Calculations on Sr vacancy in Sr2TiO3F2 (P4/nmm) (site 2c at 0.25 0.25 0.4) with r2SCAN with HSE06 band edges (remark: further charges may be stable) yield an unpaired electron number in the q = -1 state of 1 and an unpaired electron number in the q = -2 state of 0.00.
With r2SCAN with HSE06 band edges, we obtain for an aluminum dopant on a hafnium site in Sr<sub>7</sub>Hf(BO<sub>3</sub>)<sub>6</sub> (R-3, rhombohedral) (remark: further charges may be stable) an E<sub>ZPL</sub> (electron capture, initial charge 0) of 4.44 eV, an E<sub>rel</sub> (e⁻ capture at q = 0) of 1.37 eV, an avg. phonon energy (e⁻ capture at q = 0) of 79 meV, a Huang–Rhys factor S (lower bound, electron capture, q = 0) of 17.3, a classical barrier for electron capture by multiphonon emission at a center of charge 0 of 1.73 eV and a photoluminescence peak energy for radiative recombination of a conduction-band electron with the defect in charge state 0 of 3.07 eV.